According to r2SCAN, a neutral Rh interstitial in La2YRh4Sb3 in P-4m2 (30-atom cell, from the pure elements) has a formation energy of -0.4 eV.

According to r2SCAN+D3(BJ)-ATM, neutral V_Zn (site 1 of 3) in Zn₃CaF₈ in Cm (36 atoms per supercell, pure elements as reference) has a formation energy of 8.6 eV.

According to PBEsol, neutral V_In (next to 3 As and 1 P) in In₂PAs in Pca2₁ (32 atoms per supercell, pure elements as reference) has a formation energy of 2.3 eV.

At the r2SCAN+rVV10 level, neutral Cr_Fe in xieite (ferrous chromite) (42 atoms per supercell, pure elements as reference) (remark: doubtful: it includes the strain energy of another functional's geometry) shows a formation energy of -1.0 eV.

According to r2SCAN+D3(BJ)-ATM, neutral V_Ge in Ba₉Ge₄O in C2/m (28 atoms per supercell, pure elements as reference) has a formation energy of 2.5 eV.

According to MS0, a neutral Se vacancy in CrAsSe in Pca21 (24-atom cell, from the pure elements) (remark: doubtful: it includes the strain energy of another functional's geometry) has a formation energy of 3.2 eV.

According to LDA, a neutral Mg vacancy (next to 10 Mg and 2 Ni) in Mg14NiSn in P-6m2 (32-atom cell, from the pure elements) (remark: doubtful: it includes the strain energy of another functional's geometry) has a formation energy of 0.6 eV.

At the PBEsol level, a neutral Pd vacancy in PdGeTe in P213 (24-atom cell, from the pure elements) shows a formation energy of 2.2 eV.